| formula | system | functional | remark | energy of mixing from BiSc3Se2Te4 and BiSc3Se2S4 as such sheets [meV/atom] |
|---|---|---|---|---|
| BiSc3Se2Te2S2 | sheet | PBE+SOC | doubtful: it includes the strain energy of another functional's geometry | 14.63 |
| BiSSc3Se2Te3 | two-dimensional structure | DFT (PBE) | - | -15.88 |
| BiS3Sc3Se2Te | two-dimensional structure | MACE-MPA-0 (machine-learned potential) | - | 2.827 |